Calculated properties

| Crystal | Space group | Case | Method | Remark | Result |
|---|---|---|---|---|---|
| 4H-silicon carbide | P63mc, #186 | substitutional Be impurity at the C site, on the quasi-cubic site of C, net spin 1 μB at charge +3 and 0 μB at charge +2 | r2SCAN | it has rearranged away from the named sites; a lower electronic state was found; from an extrapolated curve; such barriers missed their lab check, and real ones can be far lower | classical capture barrier from the configuration-coordinate curves (electron capture at charge +3) 0.86 eV |
| α-quartz silica | - | complex of a H interstitial defect and a substitutional Mg impurity at the Si site, net spin 1 μB at charge +2 and 0 μB at charge +1 | DD-r²SCAN | it has rearranged away from the named sites; the same atoms are lower as another defect; such barriers missed their lab check, and real ones can be far lower | classical capture barrier from the configuration-coordinate curves (hole capture at charge +1) 0.06 eV; Marcus capture barrier (hole capture at charge +1) 0.03 eV |
| beta-Si3N4 | P63/m | O on N's site, on the N site with 3 Si neighbours at a mean 1.73 Å, net spin 1 μB at charge 0 and 0 μB at charge -1 | HISS | one charge is never the lowest (negative U); such barriers missed their lab check, and real ones can be far lower | classical capture barrier from the configuration-coordinate curves (electron capture at charge 0) 0.14 eV; Marcus capture barrier (electron capture at charge 0) 0.13 eV; classical capture barrier from the configuration-coordinate curves (hole capture at charge -1) 2.42 eV; Marcus capture barrier (hole capture at charge -1) 1.77 eV |
| monoclinic hafnium oxide | - | O vacancy, on the O site with 4 Hf neighbours at a mean 2.20 Å, net spin 1 μB at charge +1 and 0 μB at charge 0, in a metastable form at charge +1 | r2SCAN | such barriers missed their lab check, and real ones can be far lower | classical capture barrier from the configuration-coordinate curves (electron capture at charge +1) 0.14 eV; Marcus capture barrier (electron capture at charge +1) 0.13 eV |
| wurtzite GaN | P63mc | interstitial F, net spin 1 μB at charge 0 and 0 μB at charge -1 | DD-r²SCAN | one charge is never the lowest (negative U); such barriers missed their lab check, and real ones can be far lower | classical capture barrier from the configuration-coordinate curves (electron capture at charge 0) 0.25 eV |
| diamond cubic Si | Fd-3m | S on Si's site next to a vacancy of Si, net spin 0 μB at charge 0 and 1 μB at charge -1 | r2SCAN | the spin is unsure; the carrier changes its orbital on the way; one charge would lose its carrier to a band; such barriers missed their lab check, and real ones can be far lower | classical capture barrier from the configuration-coordinate curves (electron capture at charge 0) 0.06 eV; Marcus capture barrier (electron capture at charge 0) 0.05 eV |
| bixbyite indium oxide | - | complex of a H interstitial defect and an O vacancy, net spin 1 μB at charge +2 and 0 μB at charge +1, in a metastable form at charge +1 | DD-r²SCAN | one charge is never the lowest (negative U); the pair isn't bound at some charges; from an extrapolated curve; such barriers missed their lab check, and real ones can be far lower | classical capture barrier from the configuration-coordinate curves (electron capture at charge +2) 0.01 eV; Marcus capture barrier (electron capture at charge +2) 0.00 eV |
| IGZO | P2/m, #10 | substitutional P impurity at the O site, with its cations ordered, on the O site with 3 In + 1 Zn neighbours at a mean 2.12 Å, net spin 1 μB at charge +4 and 0 μB at charge +3 | DD-r²SCAN | it has rearranged away from the named sites; one charge is never the lowest (negative U); an unsure charge correction; one vibration describes it poorly; from an extrapolated curve; such barriers missed their lab check, and real ones can be far lower | classical capture barrier from the configuration-coordinate curves (electron capture at charge +4) 0.16 eV |
| sapphire (alumina) | - | substitutional Os impurity at the Al site, net spin 1 μB at charge -4 and 2 μB at charge -5, in a metastable form at charge -4 | HSE06 | one charge is never the lowest (negative U); the same atoms are lower as another defect; a lower electronic state was found; an unsure charge correction; such barriers missed their lab check, and real ones can be far lower | classical capture barrier from the configuration-coordinate curves (electron capture at charge -4) 0.04 eV; Marcus capture barrier (electron capture at charge -4) 0.02 eV |
| baddeleyite (zirconia) | - | substitutional Os impurity at the Zr site, net spin 1 μB at charge -3 and 0 μB at charge -4, in a metastable form at charge -3 | HSE06 | one charge is never the lowest (negative U); such barriers missed their lab check, and real ones can be far lower | classical capture barrier from the configuration-coordinate curves (electron capture at charge -3) 0.02 eV; Marcus capture barrier (electron capture at charge -3) 0.02 eV |